Calculated properties

With r2SCAN+SOC, we obtain for Th4As3PTe4 (I-42m) a density of electronic states g(E) within roughly 0.4 eV on either side of the Fermi level of 0.245 states/eV per atom.
Calculations on L12 LaSn3 (Pm-3m) with TPSS yield a density of electronic states g(E) within roughly 0.4 eV on either side of the Fermi level of 0.545 states/eV per atom.
Calculations on the P_C defect (next to 3 Si and 1 Ta) in TaSiC2 (#156) (25% P doping) with rSCAN yield a density of electronic states g(E) within roughly 0.4 eV on either side of the Fermi level of 0.221 states/eV per atom.
With r²SCAN, we obtain for the Cd_Al defect (next to 8 Al, 2 Ti and 2 W) in TiWAl6 (#12) (substituted fraction x = 1/18) a density of electronic states g(E) within roughly 0.4 eV on either side of the Fermi level of 0.260 states/eV per atom.
Calculations on SrNb3C6 (#160) with GGA-PBE yield a density of electronic states g(E) within roughly 0.4 eV on either side of the Fermi level of 0.372 states/eV per atom.
Calculations on Nb4W8TaMo (#38) with SCAN yield a density of electronic states g(E) within roughly 0.4 eV on either side of the Fermi level of 0.484 states/eV per atom.
With WC, we obtain for TaNb2Al9 (Immm) a density of electronic states g(E) within roughly 0.4 eV on either side of the Fermi level of 0.179 states/eV per atom.
Calculations on TiMoAl6 (C2/m) with GGA-PBEsol yield a density of electronic states g(E) within roughly 0.4 eV on either side of the Fermi level of 0.314 states/eV per atom.
Calculations on Nb3W3C5 (#8) with GGA-PBEsol yield a density of electronic states g(E) within roughly 0.4 eV on either side of the Fermi level of 0.402 states/eV per atom.
With GFN1-xTB (tight binding), we obtain for NbMoSe4 (P-6m2) (remark: doubtful: it relaxed to a cell whose proportions differ from the given one's by over 8%) a density of electronic states g(E) within roughly 0.4 eV on either side of the Fermi level of 0.553 states/eV per atom.
With LDA, we obtain for the Sb_Ge defect (3-fold site) in GeSiCSn (#160) (substituted fraction x = 1/8) a density of electronic states g(E) within roughly 0.4 eV on either side of the Fermi level of 0.174 states/eV per atom.
With r2SCAN+rVV10, we obtain for W2NbMoGe2Si6 (Pm) a density of electronic states g(E) within roughly 0.4 eV on either side of the Fermi level of 0.215 states/eV per atom.